When wurtzite-type AlN with zinc substituted on 16.7% and silicon on 16.7% of the cation sites (stress-free, one quasi-random Al32Zn8Si8N48 cell) is calculated with r2SCAN+rVV10, the mean Z*⊥(Al), perpendicular to c is 2.59 e, the mean Born effective charge of aluminum parallel to the c axis is 2.73 e, the mean Z*⊥(Zn), perpendicular to c is 1.79 e, the mean Born effective charge of zinc parallel to the c axis is 1.91 e, the mean Z*⊥(Si), perpendicular to c is 3.13 e and the mean Born effective charge of silicon parallel to the c axis is 3.21 e.
We ran r2SCAN+rVV10 on wurtzite AlN alloyed with La at 16.7% of the cation sites ((0001) film at -2% biaxial strain, one quasi-random Al40La8N48 cell) and found that its mean Z*⊥(Al), perpendicular to c is 2.60 e, its mean Born effective charge of aluminum parallel to the c axis is 2.72 e, its mean Z*⊥(La), perpendicular to c is 3.84 e, its mean Born effective charge of lanthanum parallel to the c axis is 4.03 e, its mean Z*⊥(N), perpendicular to c is -2.80 e and its mean Born effective charge of nitrogen parallel to the c axis is -2.94 e.